crystal	space group	system	functional	calculated bandgap energy [eV]
trigonal GeSi2	No. 164	-	GFN1-xTB (tight binding)	0.43
monoclinic FRbSnTe2	No. 11	on the lattice of RbSnSe2F	HSE06	0.00
rhombohedral BrCl2Na	No. 166	-	LDA	1.88
rhombohedral ordered Mg0.2Zn0.8Se0.6Te0.4	No. 160	-	HSE06	1.56
CaAg2Se2	P-3m1	-	N12-SX	1.45
cubic CHf3Si	No. 221	-	WC	0.00
PbZn3S2Te2	R3m	on the lattice of CdZn3S2Te2	v2-sregTM	0.67
trigonal Al8CuRhW2	No. 149	-	r2SCAN	0.00
tetragonal Al2Co3Cu	No. 99	-1.5% biaxial strain in the (001) plane	r2SCAN	0.00
KNa2CuO2	I4mm	-	r2SCAN	1.99
orthorhombic ordered MgNi2As0.5P1.5	No. 38	+3.6% shear strain between [100] and [001]	PBEsol	0.00
tetragonal Ga2LaTi2	No. 139	on the lattice of LaSc2Ga2	HSE06	0.00